First-principles data

crystal	symmetry	system	functional	remark	work function [eV]
(100) ZrHfCN surface	I-4m2	thickness t = 6.9 Å	LDA	-	3.04
(100) PtRh<sub>2</sub>V surface	Ama2	thickness t = 6.5 Å	PBEsol	-	5.31
(100) Ga<sub>2</sub>Mo<sub>2</sub>Ti surface	P4/mbm	thickness t = 16.7 Å	r2SCAN+SOC	-	4.29
BaRh2Sn	P63/mmc	(10-10) surface, 11.8 Å film	vdW-DF3-opt2	-	3.46
(11-20) NiPtRu<sub>2</sub> surface	R3m	thickness t = 5.3 Å	SOGGA	-	4.78
(100) Pt<sub>4</sub>Ti surface	Imma	thickness t = 7.9 Å	PBEsol	-	5.12
CaMg4Pd2	P42/mnm	(001) surface, 4.4 Å film	r2SCAN	-	3.36
Sc5AsTe5	C2/m	(100) surface, 18.1 Å film	LDA	-	4.20
HfGe	-	(001) film, about 10 Å thick	LDA	-	3.87
Al<sub>2</sub>S<sub>3</sub>	-	Sn-for-Al substitution (6-fold site) in a sheet, 1/8 substitution	r2SCAN+rVV10	doubtful	4.99
Sc<sub>2</sub>MgB<sub>6</sub>	-	(10-10)-oriented film, approximately 14 Å in thickness, {11-20}-oriented in the parent hexagonal frame, yttrium in place of the outermost scandium	r2SCAN	doubtful	2.82
MgLaPd2Ge2	-	(10-10) film, about 8 Å thick (on the ordered crystal's own axes), with Ni for the outermost Pd	TM	-	3.72
(100) Ru<sub>5</sub>Nb<sub>3</sub>Ti<sub>2</sub> surface	C2/m	thickness t = 12.9 Å	r2SCAN	-	4.07
Sc3Ir2Ga4	C2/m	(001) surface, 13.9 Å film	HSE06	-	4.18
AlScGe	-	(100)-oriented film, ca. 8 Å thick, in the ordered crystal's own setting, outermost Al sites occupied by In	PBEsol	-	3.30
(110) ordered MgIn<sub>0.8</sub>Al<sub>0.2</sub> surface	P4/mmm	thickness t = 4.5 Å	LDA	-	4.05